First-principles data

r²SCAN+rVV10 predicts that a (100)-oriented Al<sub>4</sub>Sb<sub>3</sub>As surface (space group P-43m) (terminated by half a layer of Sb, with 2 Al beneath, from the bulk band edges) has an ionisation energy of 5.30 eV.

HSE06 gives a nitrogen–scandium defect pair (N<sub>i</sub>–Sc<sub>Al</sub>) in wurtzite aluminum nitride (space group P6<sub>3</sub>mc) a metastable (−2/−3) level relative to the valence band maximum of 4.03 eV and a metastable (−2/−3) level's depth below the conduction band minimum of 1.57 eV.

r2SCAN predicts that the (20-1) surface of Ba2Mg3Si4 (space group C2/m) (ending in Mg over Si and 2 Si) has an outward shift δz of outer Mg atoms with respect to mid-slab of -0.20 angstrom.

r2SCAN predicts that a neutral oxygen-site vacancy (V<sub>O</sub>) in Pd<sub>2</sub>Zr<sub>4</sub>O (space group Fd-3m) (O-rich) has an E<sub>form</sub> of 6.18 eV.

r2SCAN gives the dilute limit of Ir doping in gamma′-AlCu<sub>3</sub> (remark: it replaces Cu) an enthalpy of solution at saturation of 0.84 eV and a change in volume on solute incorporation of 3.4 Å³ per solute atom.

r²SCAN+rVV10 with HSE06 band edges gives a tellurium-site vacancy (V<sub>Te</sub>) in CdCu<sub>2</sub>GeTeSe<sub>3</sub> (space group Cm) (in the growth that favours it most) (remark: further charges may be stable) a formation energy with the Fermi level at midgap of 1.65 eV.

r2SCAN gives a (10-10)-oriented Ru<sub>2</sub>Ba<sub>5</sub>O<sub>10</sub> surface (space group P6<sub>3</sub>/mmc) (terminated by half a layer of Ba<sub>4</sub>O<sub>2</sub>, with 2 O beneath) a computed surface bandgap E<sub>g</sub> of 0.67 eV.

r²SCAN with HSE06 band edges predicts that nitrogen incorporated on the germanium sublattice (N<sub>Ge</sub>) in MgSrGe (space group Pnma) (in the growth that favours it most) has a formation energy at the VBM for charge state +1 of 1.63 eV, a formation energy at the VBM for charge state 0 of 1.79 eV and a formation energy at the VBM for charge state -1 of 2.39 eV.

r²SCAN+rVV10 gives a (11-20)-oriented CdMgTe<sub>2</sub> surface (space group P3m1) (CdMgTe2-terminated, with CdMgTe2 beneath, from the bulk band edges) an electron affinity (EA) of 3.87 eV.

r2SCAN predicts that a (110)-oriented Al<sub>2</sub>Cu<sub>2</sub>SeS<sub>3</sub> surface (space group C2) (Cu-terminated, with S beneath, from the bulk band edges) has an electron affinity (EA) of 3.37 eV.

r²SCAN with HSE06 band edges gives interstitial chromium (Cr<sub>i</sub>) in monoclinic gallium oxide (in the growth that favours it most) (remark: further charges may be stable) a formation energy with the Fermi level at midgap of 0.46 eV.

r2SCAN gives a (001)-oriented CoFe<sub>7</sub> surface (space group P4/mmm) (terminated by 2 Fe, with FeCo beneath) a workfunction of 3.72 eV.

r2SCAN gives a neutral zirconium-site vacancy (V<sub>Zr</sub>) in ZrHf<sub>7</sub>O<sub>16</sub> (space group I-4m2) (Zr-rich) a formation energy of the unrelaxed defect of 18.18 eV and a change in net magnetic moment of 2 Bohr magnetons.

r²SCAN with HSE06 band edges gives fluorine incorporated on the oxygen sublattice (F<sub>O</sub>) in huanzalaite (magnesium tungstate) (site 4g at 0.28 0.39 0.06) (remark: further charges may be stable) a photoluminescence linewidth at room temperature for recombination of a valence-band hole with the defect in charge state 0 of 0.69 eV.

HSE06 predicts that the (011) surface of GaTi2V2Se8 (space group Imm2) (ending in Ga over Se, from the bulk band edges) has an ionisation energy of 5.91 eV.

HSE06 gives interstitial hydrogen (H<sub>i</sub>) in tetragonal double perovskite GaSr<sub>2</sub>SbO<sub>6</sub> a (+1/0) level relative to the valence band maximum of 3.22 eV and a (+1/0) level's depth below the conduction band minimum of 0.01 eV.

r²SCAN+rVV10 with HSE06 band edges gives interstitial Sb in rhombohedral Sb2Te3 (space group R-3m) (in the growth that favours it most) a formation energy with the Fermi level at midgap of 1.93 eV.

r²SCAN with HSE06 band edges gives phosphorus incorporated on the nitrogen sublattice (P<sub>N</sub>) in beta-strontium cyanamide a ZPL of the conduction-band-to-defect transition (initial charge state +1) of 3.35 eV, a relaxation energy for electron capture in charge state +1 of 0.78 eV, a ⟨ħω⟩ (e⁻ capture, initial q = +1) of 72 meV, a classical ΔE<sub>b</sub> for nonradiative electron capture at charge +1 of 2.10 eV, an emission maximum assuming radiative electron capture by a center of charge +1 of 2.56 eV and a 300 K emission peak width (FWHM) for capture of a CBM electron by the +1 charge state of 0.60 eV.

HSE06 gives N on O's site in rutile GeO2 (space group P42/mnm) (remark: shallow levels aren't counted) a lowest stable net charge of -1 e.

r²SCAN+rVV10 gives a (010)-oriented TcSbO<sub>2</sub>F<sub>8</sub> surface (space group P2<sub>1</sub>/c) (terminated by half a layer of O<sub>2</sub>F<sub>2</sub>, with Tc, 2 F, F, 2 F, SbOF<sub>2</sub>, SbOF<sub>2</sub>, 2 F, F, 2 F, Tc, O<sub>2</sub>F<sub>2</sub> and Tc beneath) a computed surface bandgap E<sub>g</sub> of 2.74 eV.

r²SCAN with HSE06 band edges predicts that N vacancy in Ca2GeSiN4 (space group I-4) (remark: further charges may be stable) has a (0/−1) level relative to the valence band maximum of 3.31 eV and a (0/−1) level's depth below the conduction band minimum of 1.70 eV.

r2SCAN predicts that a (010)-oriented InPt surface (space group C2/m) (InPt-terminated, with InPt beneath) has a surface energy per unit area of 1.09 J m⁻².

r2SCAN gives the (110) surface of ScPdGa2 (space group Cmcm) (ending in Sc over Pd) an outward shift δz of outer Sc atoms with respect to mid-slab of -0.31 angstrom.

r²SCAN with HSE06 band edges predicts that sulfur incorporated on the fluorine sublattice (S<sub>F</sub>) in calcium fluoride (CaF<sub>2</sub>) (space group Fm-3m) (remark: further charges may be stable) has an E<sub>ZPL</sub> (hole capture, initial charge -1) of 4.83 eV, a Franck–Condon shift for hole capture at charge -1 of 1.42 eV, a mean energy of the phonons coupled to hole capture by a centre of charge -1 of 46 meV, a S (Huang–Rhys, lower bound) for h⁺ capture at q = -1 of 30.8, a crossing-point barrier for nonradiative multiphonon hole capture by the center in charge state -1 of 2.05 eV and an E<sub>em</sub> (radiative h⁺ capture, initial charge -1) of 3.41 eV.

HSE06 gives a (001)-oriented surface of lead zirconate (PbZrO<sub>3</sub>) (space group I4/mcm) (ZrO<sub>2</sub>-terminated, with PbO beneath, from the bulk band edges) an electron affinity (EA) of 2.17 eV.

r2SCAN predicts that a random mixed crystal of Ru<sub>0.75</sub>Ag<sub>0.25</sub> (space group P6<sub>3</sub>/mmc) has a volume of 14.3 Å^3/atom.

r²SCAN with HSE06 band edges predicts that lithium incorporated on the calcium sublattice (Li<sub>Ca</sub>) in Hf<sub>7</sub>Ca<sub>2</sub>O<sub>16</sub> (space group R-3) (in the growth that favours it most) (remark: further charges may be stable) has a formation energy with the Fermi level at midgap of 0.25 eV.

r²SCAN+rVV10 with HSE06 band edges gives a tellurium interstitial (Te<sub>i</sub>) in zinc telluride (ZnTe) (space group P6<sub>3</sub>mc) (in the growth that favours it most) a formation energy at the VBM for charge state +2 of 2.12 eV, a formation energy at the VBM for charge state +1 of 2.15 eV, a formation energy at the VBM for charge state 0 of 2.51 eV, a formation energy at the VBM for charge state -1 of 4.83 eV and a formation energy at the VBM for charge state -2 of 6.65 eV.

HSE06 predicts that diffusion of interstitial magnesium in indium oxide (In<sub>2</sub>O<sub>3</sub>) (space group Ia-3) (bixbyite, q=+2) has a migration barrier in all three dimensions of 1.06 eV.

r²SCAN with HSE06 band edges gives a lead interstitial (Pb<sub>i</sub>) in lead titanate (PbTiO<sub>3</sub>) (space group C2/c) (remark: further charges may be stable) a (+2/+1) level relative to the valence band maximum of 2.30 eV, a (+2/+1) level's depth below the conduction band minimum of 1.56 eV, a (+1/0) level relative to the valence band maximum of 2.77 eV, a (+1/0) level's depth below the conduction band minimum of 1.08 eV, a (0/−2) level relative to the valence band maximum of 3.12 eV and a (0/−2) level's depth below the conduction band minimum of 0.73 eV.

r2SCAN gives PbPt (space group P6<sub>3</sub>/mmc) a nearest-neighbour spacing d(Pt–Pt) of 2.76 angstrom and a shortest Pt–Pb bond length of 2.85 angstrom.

HSE06 predicts that the (001) surface of Sr6Y2Al4O15 (space group C2) (ending in half a plane of Sr over O, from the bulk band edges) has an electron affinity (EA) of -1.09 eV.